DFT results

According to DFT (r2SCAN), YRh2Sn (#123) has a Fermi-level DOS including spin-orbit effects of 0.54 per eV per atom.
At the DFT (r2SCAN) level, Ba7Au2N2 (#12) shows a Fermi-level DOS including spin-orbit effects of 0.67 per eV per atom.
According to DFT (r2SCAN), Cu5Au6Al (#10) has a Fermi-level DOS including spin-orbit effects of 0.29 per eV per atom.
According to DFT (r2SCAN), Sr3AuGe3 (#12) has a Fermi-level DOS including spin-orbit effects of 0.31 per eV per atom.